Simulation summary

ωB97M-V//ωB97X-D3(BJ) predicts that the gas-phase dissociation ZnH(NMe2)⁻ → Zn(NMe2) + H⁻ (remark: not checked against measurements; the ion is at best metastable) has an E_diss at 0 K of 2.51 eV.
RPBE//r2SCAN+rVV10 predicts that the etch step (*O)3SiH + HCl(g) → (*O)3SiCl + H2(g) (HCl replacing H) on low-cristobalite SiO2(101) carrying 4.9 single silanol (≡Si–OH) sites per nm² (simulation box with 1.63 nm² in-plane area) (remark: not checked against measurements) has an adsorption energy ΔE_ads of the unreacted species (more negative = more strongly bound) of -0.17 eV, an overall reaction energy (isolated reactants to isolated products) of -0.68 eV, a ΔE (separated reactants → adsorbed products) of -0.65 eV and a desorption energy of the gas-phase product of -0.03 eV.